When a surface Ge atom (bonded to 5 O; 1.5 Å below the surface's top heavy atom; one of 6 alike) of bare (110) surface of rutile GeO₂ is calculated with r2SCAN on r2SCAN+rVV10 geometries, the Bader charge of Ge (ground state) is 2.48 e. When a vacancy–boron defect pair (V_Si–B_Ge) in zincblende Si₀.₅Ge₀.₅ (an ordered alloy, charge +1, atom: Ge with 3 Si at 2.39 to 2.42 Å, 2.3 Å from the defect) is calculated with r2SCAN meta-GGA, the Bader charge of Ge (ground state) is -0.28 e. We ran r2SCAN meta-GGA on interstitial Zn in diamond-cubic Ge (space group Fd-3m) (at the measured lattice, charge +2, atom: Ge with 4 Ge at 2.47 to 2.52 Å and 1 Zn at 2.56 Å, 2.6 Å from the defect) and found that its Bader charge of Ge (ground state) is -0.11 e and its change in the Bader charge of Ge (from the perfect crystal) is -0.11 e. When Ge on Ta's site at the stacking fault on (0001) in TaSi2 (space group P6222) (with a shift of 1/6[2-1-10]) is calculated with r2SCAN meta-GGA, the Bader charge of Ge (on the site nearest the fault plane) is -0.22 e, the distance from Ge to its nearest atom (on the site nearest the fault plane) is 2.475 Å, the Bader charge of Ge (far from the fault) is -0.15 e, the distance from Ge to its nearest atom (far from the fault) is 2.502 Å and the relaxation volume (far from the fault) is 4.6 Å³.